DFT results

tetragonal Al₂Cu₂Ag (P4/mbm) | rev-vdW-DF2 | density of states within about 0.4 eV of the Fermi level 0.267 states/eV per atom
tetragonal GaIr₄Sc₅ (P4/mmm) | PET-OMAD-S (machine-learned potential) | lowest optical phonon at the zone centre (negative if imaginary) 54.97 cm⁻¹
Ba2SrS3 (Immm), (001) surface, 13.2 Å film | GGA-PBEsol | ionization potential 3.77 eV
tetragonal AlRu₄Ta₃ (110) surface (P4/mmm), 6.5 Å film | HSE | calculated band gap 0.00 eV